| Formula | Symmetry | Case | Method | Remark | Result |
|---|---|---|---|---|---|
| α-arsenic telluride | - | +2% uniaxial deformation along [001] | rev-vdW-DF2 | - | E(ε) − E(0) 1.251 meV per atom; stress along the uniaxial loading direction (positive for tension) 0.727 GPa |
| Pd3Si4 | No. 166 | -1.2% equibiaxial strain in (0001) | PET-MAD-S 1.6 (machine-learned potential) | - | E(ε) − E(0) 2.724 meV per atom; average in-plane stress (tensile positive) -2.407 GPa |
| Pd2NiSn4 | No. 166 | +1.5% uniaxial deformation along [1-100] | PET-OMat-S (machine-learned potential) | - | E(ε) − E(0) 0.659 meV per atom; stress along the uniaxial loading direction (positive for tension) 0.666 GPa |
| Sr2ZrPt3Sb4 | No. 115 | -2.4% equibiaxial strain in (001) | r2SCAN | doubtful | E(ε) − E(0) 8.966 meV per atom |
| CdZn2SeTe2 | No. 156 | +1.5% uniaxial deformation along [11-20] | WC | - | E(ε) − E(0) 1.012 meV per atom; stress along the uniaxial loading direction (positive for tension) 0.765 GPa |
| CaCo5 | No. 191 | under +1.2% shear between [11-20] and [1-100] | SevenNet-l3i5 (machine-learned potential) | - | E(ε) − E(0) 0.162 meV per atom; shear stress component 0.310 GPa |
| HfTiMo2O10 | No. 2 | +0.8% uniaxial deformation along [001] | r2SCAN | - | E(ε) − E(0) 0.734 meV per atom; stress along the uniaxial loading direction (positive for tension) 1.959 GPa |
| C6H3I2NSe3 | No. 2 | +1.5% uniaxial deformation along [010] | r2SCAN+D3(BJ) | - | E(ε) − E(0) 0.112 meV per atom; stress along the uniaxial loading direction (positive for tension) 0.132 GPa |
| Mn3Ni5 | Cmmm | -2% uniaxial strain along [010] | MEAM (force field) | doubtful: it relaxed to a cell whose proportions differ from the given one's by over 8% | E(ε) − E(0) 1.742 meV per atom; stress along the uniaxial loading direction (positive for tension) -2.365 GPa |
| TlSnSbBr6 | P312 | -3.6% biaxial strain in the (0001) plane, other dimensions held | PBEsol | - | E(ε) − E(0) 14.30 meV per atom; average in-plane stress (tensile positive) -1.828 GPa |
| antiperovskite Ba3SnO | - | +1.2% equibiaxial strain in (110) | PBEsol | - | E(ε) − E(0) 2.257 meV per atom; average in-plane stress (tensile positive) 0.986 GPa |
| MoIrNi | No. 11 | -1.5% (001) biaxial strain, out-of-plane dimension fixed | SevenNet-l3i5 (machine-learned potential) | doubtful: it relaxed to a cell whose proportions differ from the given one's by over 8% | E(ε) − E(0) 11.76 meV per atom; average in-plane stress (tensile positive) -9.622 GPa |
| In3Ga4P3Sb4 | No. 160 | +2.25% uniaxial deformation along [0001] | BEEF-vdW | - | E(ε) − E(0) 3.766 meV per atom; stress along the uniaxial loading direction (positive for tension) 1.826 GPa |
| RbBrCl2 | No. 166 | +2% (0001) biaxial strain, out-of-plane dimension fixed | LDA | - | E(ε) − E(0) 3.466 meV per atom; average in-plane stress (tensile positive) 0.920 GPa |
| Zr2Pt2Te3Se5 | No. 6 | +1.6% uniaxial deformation along [010] | BEEF-vdW | - | E(ε) − E(0) 1.890 meV per atom; stress along the uniaxial loading direction (positive for tension) 1.338 GPa |
| PdNi5Te6Se2 | No. 160 | +2% (0001) biaxial strain, out-of-plane dimension fixed | SevenNet-0 (machine-learned potential) | - | E(ε) − E(0) 8.284 meV per atom; average in-plane stress (tensile positive) 2.922 GPa |
| Sn2PtTe6 | No. 164 | -1.2% equibiaxial strain in (10-10) | r2SCAN+rVV10 | doubtful | E(ε) − E(0) 1.615 meV per atom |
| Nb4Ga3 | P6/mmm | -0.5% uniaxial strain along [1-100] | PET-OMAD-S (machine-learned potential) | - | E(ε) − E(0) 0.233 meV per atom; stress along the uniaxial loading direction (positive for tension) -0.906 GPa |
| V3FeAl2C2 | No. 156 | +2% equibiaxial strain in (0001) | PET-OMat-S (machine-learned potential) | - | E(ε) − E(0) 9.062 meV per atom; average in-plane stress (tensile positive) 5.990 GPa |
| Na2CO3 | P63/mmc | -1.5% biaxial strain in the (0001) plane | LDA | - | E(ε) − E(0) 2.535 meV per atom; average in-plane stress (tensile positive) -2.401 GPa |
| Ba2BiTaO6 | C2/m | -4.5% uniaxial strain along [010] | PET-OMat-S+D3(BJ) (machine-learned potential) | - | E(ε) − E(0) 15.67 meV per atom; stress along the uniaxial loading direction (positive for tension) -7.160 GPa |
| zinc-blende ZnTe | - | under +1.2% shear between [110] and [001] | MACE-MPA-0+D3(BJ) (machine-learned potential) | - | E(ε) − E(0) 0.375 meV per atom; shear stress component 0.351 GPa |
| Sr2Rh2GeSi | No. 99 | -1% equibiaxial strain in (001) | PBEsol | doubtful | E(ε) − E(0) 1.942 meV per atom |
| niobium diarsenide | No. 12 | -2% equibiaxial strain in (100) | r2SCAN | - | E(ε) − E(0) 13.07 meV per atom; average in-plane stress (tensile positive) -5.807 GPa |
| Fe5Si | No. 189 | +0.5% equibiaxial strain in (0001) | MACE-MPA-0 (machine-learned potential) | - | E(ε) − E(0) 0.525 meV per atom; average in-plane stress (tensile positive) 1.479 GPa |
| α-tungsten hexachloride | - | under +4.5% shear between [1-100] and [11-20] | rev-vdW-DF2 | - | E(ε) − E(0) 1.190 meV per atom; shear stress component 0.334 GPa |
| YMnFeGe2 | No. 119 | +1.5% (001) biaxial strain, out-of-plane dimension fixed | SevenNet-l3i5 (machine-learned potential) | - | E(ε) − E(0) 5.299 meV per atom; average in-plane stress (tensile positive) 3.274 GPa |
| TaIr2 | No. 65 | -1.5% uniaxial deformation along [100] | PET-OMat-S (machine-learned potential) | - | E(ε) − E(0) 3.130 meV per atom; stress along the uniaxial loading direction (positive for tension) -4.287 GPa |
| cyclohexasulfur (sulfur) | - | -2.25% (11-20) biaxial strain, out-of-plane dimension fixed | PET-MAD-S 1.6+D3(BJ) (machine-learned potential) | - | E(ε) − E(0) 2.041 meV per atom; average in-plane stress (tensile positive) -0.668 GPa |
| BaMg2AgSi | No. 107 | +3% (001) biaxial strain, out-of-plane dimension fixed | r2SCAN | - | E(ε) − E(0) 14.06 meV per atom; average in-plane stress (tensile positive) 2.884 GPa |
| Mn2FeAl3 | No. 123 | +2% equibiaxial strain in (001) | PET-OMat-S (machine-learned potential) | - | E(ε) − E(0) 2.256 meV per atom; average in-plane stress (tensile positive) 1.446 GPa |
| LaOsAl4 | No. 51 | +2.4% equibiaxial strain in (010) | MACE-MPA-0 (machine-learned potential) | - | E(ε) − E(0) 10.02 meV per atom; average in-plane stress (tensile positive) 3.275 GPa |